Simulation summary

CoPtNi6Si8 (Pm)
functional: MACE-MPA-0 (machine-learned potential)
cell volume per atom: 12 A^3/atom

Ge3Sn3Si2 (Cm), (001) in-plane biaxial strain of +0.5%
functional: r2SCAN
strain-induced change in total energy: 0.382 meV per atom
mean biaxial stress (tension positive): 0.558 GPa